First-principles data

We ran r2SCAN+rVV10 on ordered K1.5Li0.5O (Pn-3m) (remark: doubtful: it includes the strain energy of another functional's geometry) and found that its formation energy from the elements is -1.18 eV/atom.